Nb₆Mn₇ (101̄1) surface (R3̄m), 4.1 Å thick film | r²SCAN | calculated VBM–CBM gap 0.00 eV
WCrB (Pnma) | mBEEF | electronic density of states near the Fermi level (within about 0.4 eV) 0.599 states/eV per atom
LaSeO₃F (100) surface (P1̄), 9.2 Å thick film | r²SCAN+D3(BJ)-ATM | valence band maximum below the vacuum level 7.20 eV
ordered Sn₀.₅Ge₀.₅Se₂ (P2₁/m), 2D form, number of layers: 1 | rev-vdW-DF2 | valence band maximum below the vacuum level 5.91 eV
Pb₂SnSSe₂ (P3̄m1) | GGA-PBEsol | Hill shear modulus 31.58 GPa | polycrystalline Young's modulus (Hill) 79.74 GPa | second-order elastic constant C11 96.07 GPa | second-order elastic constant C12 28.38 GPa | second-order elastic constant C13 43.48 GPa | second-order elastic constant C33 80.78 GPa
hexagonal tricobalt nitride, point defect Br_N, 1/6 substitution | SCAN+rVV10 | electronic density of states near the Fermi level (within about 0.4 eV) 0.750 states/eV per atom | degree of spin polarisation around EF -40.76 % | total magnetic moment per cell 25.11 μ_B | maximum spin magnetic moment on a single atom 1.616 μ_B
Zr₂N₂O (100) surface (I4/mmm), 12.0 Å thick film | GGA-PBEsol | electron affinity 2.82 eV
CdZnO2 (Pna21), Ga substituting for Cd, 1 in 8 | r²SCAN | a 5.871 angstrom | cell parameter along the b axis 6.810 angstrom | cell length c 5.449 angstrom | average nearest-neighbor distance at the 4-coordinate dopant site 1.885 angstrom | ΔV/V (per-atom volumes) -1.637 %
ZrPdIn₂ (P4/mmm), neutral point defect In_Pd, 32 atoms per supercell, pure elements as reference | r²SCAN+SOC | formation energy 2.17 eV
BeCdZnTe₃ (112̄0) surface (P3m1), 8.5 Å thick film | r²SCAN | surface energy per unit area 0.23 J m-2
ordered AlP₀.₂Sb₀.₈ (100) surface (I4̄), 19.0 Å thick film | HSE | calculated Eg (direct) 0.923 eV
Zr₃NbC₄ (Cmmm), neutral point defect V_C (next to 1 Nb and 5 Zr), 32 atoms per supercell, pure elements as reference | DFT-LDA (remark: doubtful: it includes the strain energy of another functional's geometry) | formation energy 1.09 eV
4H-barium ruthenate | SevenNet-l3i5 (machine-learned potential) | formation energy per atom -1.77 eV atom⁻¹
Ti₄MoCo₃ (110) surface (P4/mmm), 4.3 Å thick film | HSE (remark: doubtful) | electronic density of states near the Fermi level (within about 0.2 eV) 0.537 states/eV per atom
CuAgIrBr₆ (R3) | rVV10 | magnetic moment 0.10 μ_B/atom
TlFeS₂ (100) surface (C2/m), 15.1 Å thick film | DFT-LDA (remark: not the ground state; doubtful) | electronic density of states near the Fermi level (within about 0.2 eV) 0.658 states/eV per atom